Calculated properties

[PET-MAD-S 1.6 (machine-learned potential)] LaRhGa₄Si₂ (P4/mmm): lowest zone-center optical phonon frequency (negative if imaginary) = 75.75 1/cm
[optPBE-vdW] Cr₂CoGe (P4/mmm): lowest zone-center optical phonon frequency (negative if imaginary) = 111.3 1/cm
[r2SCAN meta-GGA] Pd6AuCu2Sn3 (Pmmm), -1.5% biaxial strain in the (010) plane: lowest zone-center optical phonon frequency (negative if imaginary) = 55.26 1/cm
[DFT (PBEsol)] Al2SSeTe (Cm): lowest zone-center optical phonon frequency (negative if imaginary) = 51.17 1/cm
[CHGNet 0.3.0+D3(BJ) (machine-learned potential)] C18H8B2N4O4 (P-1): lowest zone-center optical phonon frequency (negative if imaginary) = 32.30 1/cm
[PET-OMAD-S (machine-learned potential)] TiPdZn6 (C2/m): lowest zone-center optical phonon frequency (negative if imaginary) = 78.04 1/cm
[PET-OMat-S (machine-learned potential)] RuAuP (F4̄3m): lowest zone-center optical phonon frequency (negative if imaginary) = 170.7 1/cm
[DFT (PBEsol)] Pd₃Si (Pm3̄m): lowest zone-center optical phonon frequency (negative if imaginary) = 70.27 1/cm
[MACE-MPA-0 (machine-learned potential)] LaWO₄ (C2/c): lowest zone-center optical phonon frequency (negative if imaginary) = 80.68 1/cm
[HSE06 hybrid DFT] Ba₄RuAu (C2/m): lowest zone-center optical phonon frequency (negative if imaginary) = -71.53 1/cm
[HSE06+D3] CClN (Pmmn), at 1.5 GPa: lowest zone-center optical phonon frequency (negative if imaginary) = 74.73 1/cm
[MACE-MPA-0 (machine-learned potential)] ScSnIO₆ (P312): lowest zone-center optical phonon frequency (negative if imaginary) = -125.1 1/cm
[DFT (PBEsol)] SrTiH₄ (R3̄m), at 8 GPa: lowest zone-center optical phonon frequency (negative if imaginary) = 128.6 1/cm
[PET-MAD-S 1.6 (machine-learned potential)] Ba₂CuP₂ (Cmc2₁): lowest zone-center optical phonon frequency (negative if imaginary) = 55.92 1/cm
[PET-MAD-S 1.6+D3(BJ) (machine-learned potential)] RaSnCl₆ (R3̄): lowest zone-center optical phonon frequency (negative if imaginary) = 29.19 1/cm
[PET-OMat-S (machine-learned potential)] Li₂MgCoN₂ (R3m) (remark: not the ground state): lowest zone-center optical phonon frequency (negative if imaginary) = 207.3 1/cm
[SevenNet-0 (machine-learned potential)] MnRh₂In (P4/mmm), (001) biaxial strain, ε_∥ = +2%, ε_⊥ = 0: lowest zone-center optical phonon frequency (negative if imaginary) = 106.8 1/cm
[DFT (PBEsol)] LiAgCrO4 (I-4): lowest zone-center optical phonon frequency (negative if imaginary) = 84.93 1/cm, average high-frequency dielectric constant = 4.584, n_∞ (orientational average) = 2.141
[PET-MAD-S 1.6 (machine-learned potential)] Sn₆CO₂ (P3̄1m) (remark: doubtful: it relaxed to a cell whose proportions differ from the given one's by over 8%): lowest zone-center optical phonon frequency (negative if imaginary) = -292.8 1/cm
[DFT (PBEsol)] Zr₅IrGa₂ (I4/mmm): lowest zone-center optical phonon frequency (negative if imaginary) = 101.2 1/cm
[PET-MAD-S 1.6 (machine-learned potential)] Zr₃Pd₄Sb₄ (I4̄2m): lowest zone-center optical phonon frequency (negative if imaginary) = 73.43 1/cm
[DFT (PBEsol)] CaInBr₃ (R3m): lowest zone-center optical phonon frequency (negative if imaginary) = 16.29 1/cm, average high-frequency dielectric constant = 3.615, n_∞ (orientational average) = 1.901, birefringence n_∥ − n_⊥ relative to the optic axis = 0.009
[rev-vdW-DF2] BaPbI (R3̄m): lowest zone-center optical phonon frequency (negative if imaginary) = 36.62 1/cm
[DFT-LDA] tin ditelluride (P3̄m1): lowest zone-center optical phonon frequency (negative if imaginary) = 106.7 1/cm
[DFT (PBEsol)] HgBi₂O₄ (C2/m): lowest zone-center optical phonon frequency (negative if imaginary) = 44.27 1/cm, average high-frequency dielectric constant = 5.417, n_∞ (orientational average) = 2.328
[rVV10] C₅H₇N₁₁O₆ (P1̄), at 0.5 GPa: lowest zone-center optical phonon frequency (negative if imaginary) = 36.78 1/cm
[HSE06 hybrid DFT] Pt₂NiAl₄ (R3̄m): lowest zone-center optical phonon frequency (negative if imaginary) = 38.69 1/cm
[DFT (PBEsol)] Au4Ga3Bi3 (P3m1): lowest zone-center optical phonon frequency (negative if imaginary) = 18.45 1/cm
[rVV10] C6H10N22O4 (P-1): lowest zone-center optical phonon frequency (negative if imaginary) = 42.68 1/cm
[SevenNet-0 (machine-learned potential)] Pd₃Ni₂GeSi₄ (Amm2) (remark: doubtful: it relaxed to a cell whose proportions differ from the given one's by over 8%): lowest zone-center optical phonon frequency (negative if imaginary) = -46.91 1/cm
[DFT (PBEsol)] TiW₂NiSi₄ (Pm): lowest zone-center optical phonon frequency (negative if imaginary) = 87.17 1/cm
[BEEF-vdW] MgAg₂HfSe₄ (I4̄): lowest zone-center optical phonon frequency (negative if imaginary) = 24.98 1/cm